orthorhombic Fe5Pd (space group #65) | r2SCAN | maximum local magnetic moment: 3.13 μ_B | μ_0M_s: 2.26 T | absolute DOS spin polarization at E_F: 55 % | min(E_non-FM) − E_FM: 95 meV per magnetic atom
monoclinic Cu2VO3(AsO4) (space group #9) | r2SCAN+U | maximum local magnetic moment: 0.73 μ_B | μ_0M_s: 0.00 T | min(E_non-FM) − E_FM: -8 meV per magnetic atom
calcium ferrite-type NaTi2O4 | r2SCAN (remark: the magnetic order is undecided) | maximum local magnetic moment: 0.36 μ_B | μ_0M_s: 0.16 T | absolute DOS spin polarization at E_F: 100 % | min(E_non-FM) − E_FM: 3 meV per magnetic atom
ThCo2Ni3 (space group Cmmm) | r2SCAN | maximum local magnetic moment: 1.69 μ_B | μ_0M_s: 0.48 T | absolute DOS spin polarization at E_F: 59 % | min(E_non-FM) − E_FM: 17 meV per magnetic atom